Calculated properties

transition-state theory on rev-vdW-DF2//r²SCAN+rVV10 gives isopropoxodimethylaluminium adsorbed on a full inhibitor layer of acetic acid (bound by AcOH + OH* → C2H3O2* + H2O; 3.4 per nm²) on a-SiO2 slab with 4.1 surface OH per nm² (slab cell with a surface area of 1.45 nm²) (remark: not checked against measurements; one patch of a glass that a learned potential made; the slab has a lower form; with estimated vibrations) an Ea(molecular desorption, 250 °C) in the Arrhenius rate law of 1.18 eV, a common logarithm of k_des in s⁻¹ for the molecularly adsorbed species leaving intact at 150 °C of 6.5, a common logarithm of k_des in s⁻¹ for the molecularly adsorbed species leaving intact at 250 °C of 9.2 and a common logarithm of k_des in s⁻¹ for the molecularly adsorbed species leaving intact at 350 °C of 11.0.
transition-state theory on rev-vdW-DF2//r²SCAN+rVV10 predicts that diethyl sulfide adsorbed on clean W(110) surface (slab cell with a surface area of 1.13 nm²) (remark: this method missed its lab check on desorption) has an Ea(molecular desorption, 250 °C) in the Arrhenius rate law of 2.08 eV, a common logarithm of k_des in s⁻¹ for the molecularly adsorbed species leaving intact at 150 °C of -7.4, a common logarithm of k_des in s⁻¹ for the molecularly adsorbed species leaving intact at 250 °C of -2.7, a common logarithm of k_des in s⁻¹ for the molecularly adsorbed species leaving intact at 350 °C of 0.5 and a common logarithm of k_des in s⁻¹ for the molecularly adsorbed species leaving intact at 450 °C of 2.8.
transition-state theory on HSE06-D3(BJ)//r²SCAN+rVV10 predicts that trimethylaluminium adsorbed on a-Si3N4 with 4.3 NH2/nm² and 4.3 NH/nm² (slab cell with a surface area of 1.16 nm²) (remark: not checked against measurements; one patch of a glass that a learned potential made; the slab has a lower form) has an Ea(molecular desorption, 250 °C) in the Arrhenius rate law of 1.67 eV, a common logarithm of k_des in s⁻¹ for the molecularly adsorbed species leaving intact at 150 °C of -1.0, a common logarithm of k_des in s⁻¹ for the molecularly adsorbed species leaving intact at 250 °C of 2.8, a common logarithm of k_des in s⁻¹ for the molecularly adsorbed species leaving intact at 350 °C of 5.4 and a common logarithm of k_des in s⁻¹ for the molecularly adsorbed species leaving intact at 450 °C of 7.2.
transition-state theory on rev-vdW-DF2//r²SCAN+rVV10 gives HfCl4 adsorbed on bare Ru(0001) (1.01 nm² cell) (remark: this method missed its lab check on desorption) an Ea(molecular desorption, 250 °C) in the Arrhenius rate law of 2.29 eV, a common logarithm of k_des in s⁻¹ for the molecularly adsorbed species leaving intact at 150 °C of -10.2, a common logarithm of k_des in s⁻¹ for the molecularly adsorbed species leaving intact at 250 °C of -5.0, a common logarithm of k_des in s⁻¹ for the molecularly adsorbed species leaving intact at 350 °C of -1.4 and a common logarithm of k_des in s⁻¹ for the molecularly adsorbed species leaving intact at 450 °C of 1.1.
transition-state theory on r²SCAN+rVV10 gives bis(ethylbenzene)molybdenum adsorbed on a full inhibitor layer of ethanol (bound by EtOH + OH* → C2H5O* + H2O; 5.4 per nm²) on amorphous Al2O3 with 7.2 OH per nm² (1.11 nm² cell) (remark: not checked against measurements; crowded by its periodic images; one patch of a glass that a learned potential made; the slab has a lower form; with estimated vibrations) an Ea(molecular desorption, 250 °C) in the Arrhenius rate law of 0.61 eV, a log10 of the prefactor of molecular desorption in s⁻¹ at 250 °C of 18.4, a common logarithm of k_des in s⁻¹ for the molecularly adsorbed species leaving intact at 150 °C of 11.2 and a common logarithm of k_des in s⁻¹ for the molecularly adsorbed species leaving intact at 250 °C of 12.6.